DFT-r2SCAN run on Ga2 In1 Sb3 (C222) finished: E_f = -0.22 eV atom⁻¹
rev-vdW-DF2 run on C4 Ti1 V3 (Cmmm) finished: E_f = -0.66 eV atom⁻¹
DFT-PBEsol run on Hf1 N4 Ti2 V1 (Cmmm) finished: E_f = -1.70 eV atom⁻¹
DFT-HSE06 run on Hf1 Se12 Sn5 (C2) (remark: doubtful: it relaxed to a cell whose proportions differ from the given one's by over 8%) finished: E_f = -0.52 eV atom⁻¹
PET-OMAD-S (machine-learned potential) run on Bi1 Ca2 Mg2 P2 Sb1 Sr2 (Cm) finished: E_f = -0.98 eV atom⁻¹
DFT-r2SCAN run on Cu2HfS3 (C2/m) finished: E_f = -1.04 eV atom⁻¹
DFT (LDA) run on BaCaZn2Sn2 (P-3m1) finished: E_f = -0.57 eV atom⁻¹
AM05 run on Al1 Ba2 Mg3 (R-3m) finished: E_f = -0.09 eV atom⁻¹
DFT-PBEsol run on Al2 In3 N1 Sb4 (R3m) finished: E_f = 0.04 eV atom⁻¹
MS-B86bl run on Sb2 Se4 Si1 (R-3m) (remark: doubtful: it includes the strain energy of another functional's geometry) finished: E_f = -0.05 eV atom⁻¹
DFT-PBEsol run on Al3 Ca3 Ge2 Pd1 (P-62m) finished: E_f = -0.68 eV atom⁻¹
DFT-PBEsol run on C2 K1 N2 Na1 (C2/c) finished: E_f = -0.18 eV atom⁻¹
r2SCAN+rVV10 run on As1 Ga4 N2 Sb1 (Pmm2) finished: E_f = -0.08 eV atom⁻¹
r2SCAN+D3(BJ)+SOC run on Al1 Au1 Ga4 Sb6 (P3m1) finished: E_f = -0.13 eV atom⁻¹
DFT (LDA) run on Ga5 In1 Sb6 (R3) finished: E_f = -0.13 eV atom⁻¹
optPBE-vdW run on Ca1 O6 Te1 Zr1 (P312) finished: E_f = -2.52 eV atom⁻¹